gaseous ReI, name: rhenium monoiodide / PBE0-D3(BJ)//ωB97X-D3(BJ) (remark: not checked against measurements; a ground state's spin is unsure; probably a little low, as the bonds to iodine come out too short) / EA (vertical): 1.69 eV
gaseous Ni(C2H4), name: (ethylene)nickel / ωB97M-V//ωB97X-D3(BJ) (remark: not checked against measurements) / EA (vertical): 0.09 eV
gaseous ReI3, name: rhenium triiodide / r2SCAN-D4//ωB97X-D3(BJ) (remark: not checked against measurements; probably a little low, as the bonds to iodine come out too short) / EA (vertical): 2.23 eV / vertical photodetachment energy of the anion: 2.90 eV
gaseous MoOClI, name: chloroiodooxomolybdenum / r2SCAN-D4//ωB97X-D3(BJ) (remark: not checked against measurements; probably a little low, as the bonds to iodine come out too short) / EA (vertical): 1.88 eV / vertical photodetachment energy of the anion: 2.02 eV
gaseous RuI2(CO)2, name: dicarbonyldiiodoruthenium / ωB97M-V//ωB97X-D3(BJ) (remark: not checked against measurements; probably a little low, as the bonds to iodine come out too short) / EA (vertical): 2.36 eV / vertical photodetachment energy of the anion: 4.23 eV
gaseous GeHI2, name: diiodogermyl radical / PBE0-D3(BJ)//ωB97X-D3(BJ) (remark: not checked against measurements; probably a little low, as the bonds to iodine come out too short) / EA (vertical): 2.28 eV / vertical photodetachment energy of the anion: 3.47 eV
gaseous SiFBr, name: bromofluorosilylene / ωB97M-V//ωB97X-D3(BJ) (remark: not checked against measurements) / EA (vertical): 0.58 eV / EA_adiab: 0.83 eV / vertical photodetachment energy of the anion: 1.04 eV
gaseous ZrMe2, name: dimethylzirconium / B2GP-PLYP-D3(BJ)//ωB97X-D3(BJ) (remark: not checked against measurements; a ground state's spin is unsure; spin-contaminated) / EA (vertical): 0.51 eV / EA_adiab: 0.62 eV
gaseous Ir(C2H4)2, name: bis(ethylene)iridium / r2SCAN-D4//ωB97X-D3(BJ) (remark: not checked against measurements; includes a large, rough spin-orbit shift) / EA (vertical): 0.76 eV
gaseous GaMeI, name: iodo(methyl)gallium / r2SCAN-D4//ωB97X-D3(BJ) (remark: not checked against measurements; probably a little low, as the bonds to iodine come out too short) / EA (vertical): 1.35 eV / vertical photodetachment energy of the anion: 2.30 eV
gaseous RuEt(CO)2, name: dicarbonyl(ethyl)ruthenium / ωB97M-V//ωB97X-D3(BJ) (remark: not checked against measurements; unsure, as CCSD(T) disagrees) / EA (vertical): 1.35 eV / EA_adiab: 1.50 eV
gaseous TaS2, name: tantalum disulfide / ωB97M-V//ωB97X-D3(BJ) (remark: not checked against measurements; spin-contaminated) / EA (vertical): 2.41 eV / EA_adiab: 2.50 eV / vertical photodetachment energy of the anion: 2.69 eV